ScMn2Si2 (I4/mmm)
functional: GGA-PBEsol
volume: 14.1 Å³/atom

Mg2ZnO3 (P4/nmm), under uniaxial strain of +1.5% in the [100] direction
functional: AM05
calculated smallest direct gap: 3.141 eV

Sc2NbZn (P4/mmm)
functional: GGA-PBEsol
lowest optical phonon at the zone centre (negative if imaginary): 118.9 cm⁻¹

In2Al2PAs3 (P-4m2), (110) biaxial strain, ε = +2%
functional: PET-MAD-S 1.6+D3(BJ) (machine-learned potential)
volume: 25.0 Å³/atom

AgInTe2 (I-42d), -2.4% biaxial strain in the (100) plane, other dimensions held
functional: MACE-MPA-0 (machine-learned potential)
lowest optical phonon at the zone centre (negative if imaginary): 23.14 cm⁻¹

SnGe2Si5 (Pmm2), -2.4% biaxial strain in the (100) plane
functional: DFT-LDA
energy relative to the unstrained cell: 13.46 meV/atom
mean in-plane stress, positive in tension: -4.037 GPa

Al2AsPSe6Te2 (P1)
functional: GGA-PBEsol
remark: doubtful
static dielectric constant: 24.4

BeMg2Zn2Te5 (R3m)
functional: r2SCAN meta-GGA
static dielectric constant: 9.0

ZrNiCuAl (P-6m2)
functional: SCAN
calculated band gap: 0.00 eV

BAl3Sb4 (R3m), under 1 GPa
functional: MACE-MPA-0 (machine-learned potential)
lowest optical phonon at the zone centre (negative if imaginary): 42.18 cm⁻¹

Ti4ZnPd (Cmmm)
functional: HSE06 hybrid DFT
calculated band gap: 0.00 eV

Ga4AlN2P3 (R3m)
functional: PET-MAD-S 1.6 (machine-learned potential)
elastic constant C44: 54.97 GPa
Poisson's ratio (Hill average): 0.265
Vickers hardness (empirical estimate): 8.945 GPa
longitudinal speed of sound in a polycrystal: 6.565 km/s
transverse speed of sound in a polycrystal: 3.714 km/s
elastic Debye temperature: 483.0 K

Mg6Ga3Si2Ge (C2)
functional: AM05
density of states within about 0.4 eV of the Fermi level: 0.235 states/eV per atom

MnNi5P (P4/mmm)
functional: r2SCAN meta-GGA
remark: without LO-TO splitting
highest zone-center phonon: 391 cm-1

TaZnGaSi (I-4m2)
functional: GGA-PBEsol
formation energy: -0.18 eV/atom

CdHg2Te3 (Cmc2_1)
functional: SevenNet-l3i5 (machine-learned potential)
bulk modulus: 34 GPa

SiC (P3m1), (11-20) biaxial strain, ε = +3%
functional: HSEsol
calculated smallest direct gap: 3.580 eV
energy relative to the unstrained cell: 32.72 meV/atom
mean in-plane stress, positive in tension: 16.41 GPa
observed: unstrained SiC (3C, F-43m): smallest direct gap 6.0 eV (298 K)

Bi4S3SeTe2 (R3m)
functional: HSE06+D3(BJ)
calculated band gap: 0.57 eV

CuAgBr2 (P-4m2)
functional: GGA-PBEsol
elastic Debye temperature: 128.1 K

AlSb, -3% uniaxial deformation along [111], cell otherwise fixed
functional: HSE06 hybrid DFT
calculated smallest direct gap: 2.224 eV
observed: unstrained AlSb (zincblende, F-43m): smallest direct gap 2.22 eV (298 K, electroreflectance)

K2AgSbO4 (I-4), +2% biaxial strain in the (001) plane, other dimensions held
functional: DD-r²SCANH
calculated smallest direct gap: 3.974 eV

Sr6SnGeO2 (Fm-3m)
functional: DFT-LDA
volume: 24.7 Å³/atom

Cu2CdSnTeS3 (Cm)
functional: HSE06 hybrid DFT
calculated band gap: 0.87 eV

Ta3Pb (P4/mmm)
functional: HSE06 hybrid DFT
remark: without LO-TO splitting
highest zone-center phonon: 190 cm-1